1. RaFAt (P4/nmm): PET-MAD-S 1.6 (machine-learned potential) elastic constant C44 10.25 GPa, Poisson's ratio (Hill average) 0.304, longitudinal speed of sound in a polycrystal 2.259 km/s, transverse speed of sound in a polycrystal 1.199 km/s, elastic Debye temperature 122.0 K
2. InScSe2 (R-3m): PBEsol elastic constant C44 31.72 GPa, Poisson's ratio (Hill average) 0.252, longitudinal speed of sound in a polycrystal 3.973 km/s, transverse speed of sound in a polycrystal 2.289 km/s, elastic Debye temperature 261.7 K